DFT results

compound, symmetry, theory, ΔE (vs. Ama2 phase) [meV per atom]
B2 WMo, Pm-3m, EAM (force field), -64.93